Relaxed structures from a DFT study of the ligand transfer O* + CCl4 → O-CCl3* + Cl*, which hands Cl to a top Ca atom (originally bonded to 5 O) on bare CaO(100)

They can include metastable forms and reference structures, such as a clean host or a free molecule. Learned potentials proposed many of the starting structures, and made any amorphous part.

A slab (48 Ca and 48 O atoms), relaxed in r2SCAN+rVV10 with the first 24 atoms held:
96
Lattice="12.1866 0 0 4.6871 11.2492 0 0 0 22.5" pbc="T T F"
O 0 0.001 6.023
Ca 9.844 0.47 6
O 7.499 0.938 6.024
Ca 5.157 1.407 6
O 2.812 1.876 6.024
Ca 12.656 2.345 6
O 10.311 2.813 6.023
Ca 7.969 3.282 6
O 5.623 3.75 6.023
Ca 3.282 4.218 6.001
O 13.123 4.688 6.023
Ca 10.781 5.157 6.001
O 8.436 5.625 6.024
Ca 6.093 6.094 6
O 3.749 6.563 6.024
Ca 13.593 7.032 6
O 11.249 7.5 6.023
Ca 8.906 7.969 6
O 6.562 8.437 6.024
Ca 4.219 8.906 6.001
O 14.061 9.375 6.024
Ca 11.718 9.844 6
O 9.374 10.313 6.023
Ca 7.031 10.781 6
O 9.844 0.469 8.35
O 5.156 1.407 8.35
O 12.655 2.344 8.35
O 7.968 3.282 8.35
O 10.78 5.157 8.35
O 6.094 6.094 8.35
O 13.593 7.032 8.35
O 4.219 8.906 8.35
O 11.718 9.844 8.35
O 7.031 10.782 8.35
Ca 0 0.001 8.364
Ca 7.5 0.938 8.363
Ca 2.812 1.875 8.364
Ca 10.312 2.813 8.363
Ca 5.625 3.75 8.363
O 3.28 4.219 8.35
Ca 13.124 4.688 8.363
Ca 8.437 5.625 8.364
Ca 3.75 6.563 8.364
Ca 11.249 7.5 8.364
O 8.906 7.969 8.35
Ca 6.562 8.438 8.364
Ca 14.061 9.375 8.364
Ca 9.374 10.313 8.363
O 0 0.001 10.768
Ca 9.843 0.469 10.754
O 7.499 0.938 10.768
Ca 5.156 1.407 10.754
O 2.812 1.875 10.768
Ca 12.656 2.344 10.754
O 10.312 2.813 10.768
Ca 7.968 3.282 10.754
O 5.624 3.751 10.768
Ca 3.281 4.219 10.754
O 13.123 4.688 10.768
Ca 10.78 5.157 10.754
O 8.437 5.625 10.768
Ca 6.094 6.094 10.754
O 3.75 6.562 10.768
Ca 13.593 7.031 10.754
O 11.25 7.5 10.768
Ca 8.906 7.969 10.754
O 6.562 8.438 10.768
Ca 4.218 8.906 10.754
O 14.062 9.375 10.768
Ca 11.718 9.844 10.754
O 9.375 10.313 10.768
Ca 7.031 10.781 10.754
Ca 0 0 13.118
O 9.843 0.47 13.093
Ca 7.499 0.938 13.118
O 5.156 1.407 13.093
Ca 2.812 1.876 13.118
O 12.656 2.344 13.093
Ca 10.311 2.813 13.118
O 7.968 3.281 13.093
Ca 5.625 3.751 13.118
O 3.281 4.219 13.093
Ca 13.124 4.688 13.118
O 10.78 5.157 13.094
Ca 8.437 5.626 13.118
O 6.094 6.094 13.094
Ca 3.75 6.563 13.118
O 13.593 7.031 13.093
Ca 11.249 7.5 13.118
O 8.906 7.969 13.093
Ca 6.562 8.438 13.118
O 4.218 8.907 13.093
Ca 14.061 9.375 13.118
O 11.718 9.844 13.093
Ca 9.374 10.312 13.118
O 7.031 10.78 13.093

A slab (1 C, 48 Ca, 4 Cl and 48 O atoms), relaxed in r2SCAN+rVV10 with the first 24 atoms held:
101
Lattice="12.1866 0 0 4.6871 11.2492 0 0 0 22.5" pbc="T T F"
O 0 0.001 6.023
Ca 9.844 0.47 6
O 7.499 0.938 6.024
Ca 5.157 1.407 6
O 2.812 1.876 6.024
Ca 12.656 2.345 6
O 10.311 2.813 6.023
Ca 7.969 3.282 6
O 5.623 3.75 6.023
Ca 3.282 4.218 6.001
O 13.123 4.688 6.023
Ca 10.781 5.157 6.001
O 8.436 5.625 6.024
Ca 6.093 6.094 6
O 3.749 6.563 6.024
Ca 13.593 7.032 6
O 11.249 7.5 6.023
Ca 8.906 7.969 6
O 6.562 8.437 6.024
Ca 4.219 8.906 6.001
O 14.061 9.375 6.024
Ca 11.718 9.844 6
O 9.374 10.313 6.023
Ca 7.031 10.781 6
O 9.844 0.466 8.345
O 5.156 1.402 8.349
O 12.66 2.344 8.344
O 7.971 3.284 8.33
O 3.278 4.221 8.347
O 6.097 6.103 8.337
O 7.036 10.776 8.348
Ca 0.001 0.004 8.365
Ca 7.502 0.937 8.365
Ca 2.814 1.879 8.366
Ca 10.316 2.817 8.364
Ca 5.623 3.757 8.362
Ca 13.12 4.686 8.374
O 10.777 5.166 8.351
Ca 8.433 5.61 8.357
Ca 3.752 6.556 8.369
O 13.585 7.033 8.357
Ca 11.26 7.492 8.363
O 8.907 7.971 8.366
Ca 6.548 8.438 8.36
O 4.221 8.905 8.352
Ca 14.058 9.377 8.366
O 11.711 9.833 8.35
Ca 9.378 10.328 8.364
Ca 8.895 7.949 10.645
Ca 9.838 0.474 10.745
Ca 12.66 2.35 10.74
O 10.33 2.807 10.747
Ca 7.96 3.295 10.732
O 5.625 3.753 10.744
Ca 4.208 8.903 10.744
O 7.495 0.922 10.754
Ca 5.174 1.45 10.752
O 2.819 1.876 10.768
Ca 3.306 4.22 10.765
O 13.12 4.693 10.777
Ca 10.74 5.161 10.801
O 8.443 5.668 10.778
Ca 6.119 6.078 10.78
O 3.739 6.569 10.768
Ca 13.598 7.021 10.754
O 11.204 7.503 10.838
O 6.599 8.445 10.801
O 14.06 9.366 10.767
Ca 11.71 9.839 10.774
O 9.367 10.271 10.811
Ca 7.038 10.782 10.765
O 4.689 11.245 10.765
O 8.033 3.201 12.953
O 6.105 6.165 13.024
Ca 12.184 0.026 13.116
O 9.856 0.457 13.077
Ca 7.532 0.968 13.137
O 5.161 1.435 13.074
Ca 2.801 1.9 13.125
O 12.664 2.34 13.076
Ca 10.325 2.793 13.106
O 3.269 4.219 13.091
Ca 13.129 4.658 13.125
O 10.755 5.165 13.112
Ca 3.752 6.533 13.134
O 13.601 7.022 13.098
O 4.192 8.917 13.083
Ca 14.071 9.395 13.122
O 11.702 9.812 13.081
O 7.043 10.77 13.078
Ca 11.399 7.451 13.199
Ca 6.39 8.47 13.163
Ca 9.415 10.504 13.151
Ca 5.622 3.748 13.303
Ca 8.315 5.353 13.452
O 8.888 8.114 13.92
C 8.88 8.156 15.194
Cl 6.906 4.307 15.68
Cl 9.97 6.868 15.943
Cl 7.224 7.922 15.94
Cl 9.499 9.768 15.918
